h-BN-like GaN with 33.3% Y substitution on the cation sublattice, layers constrained to be planar, in-plane lattice fixed to that of wurtzite (0001) at -1% biaxial strain, one Ga32Y16N48 special quasirandom structure
functional: DFT-r2SCAN
remark: not checked against measurements
unit-cell parameter a: 3.371 Å
lattice parameter c: 5.423 Å

Ga1 Mg3 Ni2 (Fd-3m, cubic), cell and coordinates from the r²SCAN meta-GGA
functional: HSE06 + Boltzmann transport with a constant mean free path
remark: the same calculation in r2SCAN missed its lab check
295 K ordinary Hall coeff. (low field, − for electrons, + for holes): -1.49 ×10⁻¹⁰ m³/C

substitutional oxygen on the chlorine sublattice of an unsupported β-ZrNCl monolayer
functional: rev-vdW-DF2
remark: a carrier spreads over the cell; not checked against measurements
formation energy when neutral (from O2 gas and Cl2 gas): 0.64 eV

interstitial O in a stack of amorphous HfO2 and amorphous SiO2 between TiN(001) electrodes with 1.7 more O per nm², 3.2 Å inside the electrode from interface 1 (with the amorphous HfO2), 8.6×10¹³ per cm²
functional: DFT-HSE06
remark: one site in one model
net atomic charge of O from Bader analysis: -1.21 e

gaseous SnH3(NH2), name: amidotrihydridotin
functional: ωB97M-V without VV10//ωB97X-D3(BJ)
permanent dipole moment: 1.01 D

neutral P atom interacting with a neutral Sb atom in vacuum, collision treated classically, repulsive wall only, lowest state found, as a function of relative translational energy
functional: scalar-relativistic ωB97M-V
remark: not checked against measurements
σMT(E = 100 eV): 4.17 Å²
σMT(E = 300 eV): 2.48 Å²
σMT(E = 1000 eV): 1.29 Å²

baddeleyite-type HfO2, substitutional beryllium impurity at the hafnium site (Be_Hf), overall spin moment 0 μB when the defect charge is 0, 1 μB when it is -1, metastable arrangement when it is 0
functional: DFT-HSE06
remark: it has rearranged away from the named sites; the same atoms are lower as another defect; one charge is never the lowest (negative U); the host also self-traps holes; from an extrapolated curve; such barriers missed their lab check, and real ones can be far lower
Marcus barrier for valence-band hole capture by the -1 charge state: 0.38 eV

clean C54-TiSi2(001) slab, Cl atom (bonded to Ti of the surface; one of 2 alike) of reacted SiH2Cl2 (split into SiH2 (on Si and Ti) and 2 × Cl (on Ti)), adsorption density 0.64 nm⁻²
functional: RPBE ΔSCF on r2SCAN+rVV10 geometries
remark: its lab check passed, but had no case like this; the thin slab distorts; the surface is metastable, as it has a lower form; other products may be lower
Cl 2p3/2 binding energy (referenced to the Fermi level, calibrated to one measured line): 198.02 eV

diamond cubic Si, nitrogen–selenium complex (N_Si–Se_Si), q = +1, C3v
functional: RPBE at r2SCAN's lattice
⟨d(N–Si)⟩ (defect N, 3 neighbors, 64-site cell): 1.850 Å

gaseous GeH2Br2, name: dibromogermane
functional: B2GP-PLYP-D3(BJ)//ωB97X-D3(BJ)
ionization energy without geometry relaxation: 10.54 eV

CO adsorbate on the Co/Si-terminated CoSi(100) facet
functional: RPBE//rev-vdW-DF2
remark: the same calculation in rev-vdW-DF2 missed its lab check on binding energies
adsorption free energy in the harmonic approximation at 200 °C and 10 Pa: -0.55 eV
adsorption free energy in the harmonic approximation at 300 °C and 10 Pa: -0.32 eV
adsorption free energy in the harmonic approximation at 400 °C and 10 Pa: -0.10 eV

Nb (Im-3m, cubic), isolated [100] nanowire with a diameter of 0.65 nm, made, 6 atoms in one repeat length
functional: DFT-r2SCAN
remark: not checked against measurements; magnetic here, unlike the bulk, perhaps spuriously
formation energy per atom relative to the parent bulk crystal at 0 K: 1.615 eV atom⁻¹
excess energy per unit nominal surface area at 0 K: 2.29 J/m^2

low-density amorphous InGaZnO4 (5.53 g/cm³), O atom (bonded to 1 In, 2 Ga and 1 Zn at 1.89 to 2.24 Å), defect-free, melt-quenched sample 8
functional: HSE06 on r2SCAN geometries
remark: such values missed their lab check; a learned potential made the glass
nuclear quadrupole coupling constant C_Q of ¹⁷O: -3.34 MHz

CH3OH* → CH2OH* + H* on ethylbenzene-precovered Ru(10-15) (1.8 molecules/nm²), 1.69 nm² cell, PhEt: ethylbenzene
functional: RPBE//rev-vdW-DF2
remark: the reactant is unbound in this method, so this means little
activation energy from the adsorbed reactant: 0.71 eV

Ru1 Sn2 (I4/mcm, tetragonal), cell and coordinates from the r²SCAN meta-GGA
functional: r2SCAN + Boltzmann transport with a constant relaxation time
remark: this method missed its lab check on Hall coefficients for a constant mean free path; a component's sign depends on the scattering that is assumed
low-field ordinary Hall constant at 295 K for a field applied along the a direction (positive if hole-like): 2.08 ×10⁻¹⁰ m³/C
low-field ordinary Hall coefficient RH at 295 K for B ∥ c: 0.791 ×10⁻¹⁰ m³/C
ordinary ⟨RH⟩ (295 K, B → 0, orientation average): 1.65 ×10⁻¹⁰ m³/C

interstitial oxygen in an a-HfO2 stack contacted on both sides by Ti3AlC(001) electrodes, d = 1.8 Å from the electrode's outermost plane, interface 2, 7.2×10¹³ cm^-2
functional: LAK
remark: one site in one model; only its sign was checked against measurements
shift in electron barrier height (positive if the EWF increases): 0.10 eV

gas-phase reaction GaEt3 + H2O → GaEt2(OH) + C2H6
functional: transition-state theory on ωB97M-V//PBE0-D3(BJ)
remark: not checked against measurements; the barrier from the reactants' complex may be much higher
log10 of the pseudo-first-order rate constant in s⁻¹ at 100 Pa of co-reactant and 200 °C: -2.8
log10 of the pseudo-first-order rate constant in s⁻¹ at 100 Pa of co-reactant and 300 °C: -1.8
log10 of the pseudo-first-order rate constant in s⁻¹ at 100 Pa of co-reactant and 400 °C: -1.1

the gas-phase dissociative electron attachment e⁻ + CrCl2 → CrCl + Cl⁻
functional: PBE0-D3(BJ)//ωB97X-D3(BJ)
remark: not checked against measurements
thermochemical onset at 0 K: 0.23 eV

p(2×1)-O/Mo(110) (0.5 ML, threefold hollow), surface O atom (bonded to 2 Mo, and to B of the adsorbate; 0.6 Å above the adsorbate-free surface's top heavy atom) beside reacted BCl3 (split into BCl2 (on Mo and O) and Cl (on Mo)), adsorption density 0.89 nm⁻²
functional: r2SCAN+rVV10
remark: other products may be lower
minimum O–Mo bond length: 2.15 Å
length of the longest oxygen–molybdenum bond: 2.24 Å
oxygen–boron bond distance to the adsorbate: 1.32 Å

2H-WSe2, lithium interstitial (Li_i)
functional: r2SCAN+rVV10
Bader charge of the Li atom in charge state +1: 0.89 e

cell of 16 MgO formula units in the NaCl structure with 4 Be substituting for Mg, single SQS, (001) film under -2% biaxial strain, space group P1
functional: HSE06 on r2SCAN+rVV10 geometries
remark: not checked against measurements
calculated energy band gap: 6.65 eV

interfacial O at coincident Ir(111)/TiN(001), 1.02 nm² of interface per solute atom, surface cell ratio 16:11, relative rotation 4.3°, residual TiN strain 3.6% / 0.3%
functional: DFT-r2SCAN
remark: not checked against measurements; an idealized interface, with no sites tried inside the TiN
ΔE_seg (free surface) for a solute moving from a bulk Ir substitutional site onto the TiN fracture surface, negative if bound: -5.00 eV

Cr on Mo's site beside a vacancy of Te in free-standing monolayer 2H-MoTe2
functional: r2SCAN+rVV10 + SOC
remark: such values missed their lab check
(+1/0) donor level above the valence band: 0.01 eV
(+1/0) donor level below the conduction band: 1.03 eV
(+1/0) transition level referenced to vacuum: -4.93 eV
(0/-1) acceptor level above the valence band: 0.72 eV
(0/-1) acceptor level below the conduction band: 0.32 eV
(0/-1) transition level referenced to vacuum: -4.23 eV

h-BN-like GaN with 41.7% Gd substitution on the cation sublattice, layers constrained to be planar, fully relaxed, single Ga28Gd20N48 SQS
functional: r2SCAN+rVV10
ECN(Ga): 3.4
mean bond length around Ga: 1.963 Å
ECN(Gd): 4.6
mean bond length around Gd: 2.316 Å
ECN(N): 3.2
mean bond length around N: 2.045 Å

Ge (Fd-3m), coherent twin boundary on (111), under 2% tensile biaxial strain in the plane
functional: PBEsol on r2SCAN geometries
remark: not checked against measurements
fault energy per unit area: 40.2 mJ/m²

hydroxylated α-Al2O3(0001) (15.3 bridging OH/nm²), C atom (in C4H10Ga; bonded to 2 H, C and Ga; one of 2 alike) of the adsorbed product of the step O-H* + GaEt3 → O-GaEt2* + C2H6, adsorption density 0.73 nm⁻²
functional: PBEsol ΔSCF on r2SCAN+rVV10 geometries
remark: its lab check passed, but had no case like this; the product may have lower forms
C 1s binding energy (referenced to the vacuum level of the adsorbate-free surface, calibrated to one measured line): 287.77 eV

CH3/Al3Sc(111), Al/Sc-terminated surface, 1.16 nm² surface supercell
functional: optB88-vdW//rev-vdW-DF2
remark: not checked against measurements; at best metastable in rev-vdW-DF2; a forced packing, past saturation
coverage-averaged adsorption energy at 11.2/nm², per adsorbate, negative when stable: -1.56 eV

one Sr atom on free-standing monolayer 1T-SnS2 with two S vacancies, one in each face and as close as they can be, at the transition state for passing through
functional: r2SCAN+rVV10
sheet deformation energy: 2.34 eV

amorphous In-Ga-Zn-O (In:Ga:Zn = 2:1:3), In atom (with a share of the trapped electrons; neighbours O at 2.17, 2.20, 2.38 and 2.52 Å; nearest metal Zn at 2.80 Å; 1.74 Å from the defect) at an O vacancy (charge 0; the missing O was bonded to 1 In, 1 Ga and 2 Zn; nearest metals Zn at 1.7 Å, In at 1.7 Å, Ga at 2.0 Å, Zn at 2.4 Å and Zn at 3.5 Å)
functional: LAK ΔSCF on r2SCAN geometries
remark: not checked against measurements; a learned potential made the glass; it may ionize in a larger cell; includes a lasting rearrangement of the glass
ΔBE(In 3d) relative to the In mean in the defect-free film: -0.48 eV

TiCl4 adsorbed on fluorinated rutile GeO2(110), with 5.6 terminal F and 5.6 bridging F per nm², coverage 0.93 per nm², intact
functional: rev-vdW-DF2//r2SCAN+rVV10
remark: not checked against measurements; depends on the slab's thickness
adsorbate binding energy Eb (more negative = stronger binding): -0.30 eV

gas-phase reaction Mo(CO)5(py) → Mo(CO)4(py) + CO, py: pyridine
functional: a collision-limit estimate on PBE0-D3(BJ)
remark: not checked against measurements
upper bound on log10(k∞/s⁻¹) at 200 °C: 1.3
upper bound on log10(k∞/s⁻¹) at 300 °C: 4.4
upper bound on log10(k∞/s⁻¹) at 400 °C: 6.6

vapor-phase ligand metathesis of SiH2I2 with BH3 giving SiH3I and BH2I
functional: transition-state theory with Eckart tunneling on PW6B95-D3(BJ)//ωB97X-D3(BJ)
remark: not checked against measurements
log10 of the high-pressure-limit rate constant (cm³ molecule⁻¹ s⁻¹) at 100 °C: -17.4
log10 of the high-pressure-limit rate constant (cm³ molecule⁻¹ s⁻¹) at 200 °C: -16.5
log10 of the high-pressure-limit rate constant (cm³ molecule⁻¹ s⁻¹) at 300 °C: -16.0
log10 of the high-pressure-limit rate constant (cm³ molecule⁻¹ s⁻¹) at 400 °C: -15.5